Computed values

The V_O–Ca_Hf center in monoclinic HfO₂ (charge -1, spin 1/2, on the O site with 3 Hf at a mean 2.08 Å, about C1 symmetry, nucleus: Hf with 6 O at 2.03 to 2.22 Å, with the most spin) was studied in DD-PBE0 on HSE06 geometries (remark: hardly checked against measurements for such a metal; the orbital term is left out, and may be large; the isotropic part lacks core polarization), where its Hf-177 isotropic HFCC equals 207 MHz and its ¹⁷⁷Hf anisotropic hyperfine parameter b (A∥ = a + 2b) equals 15.1 MHz.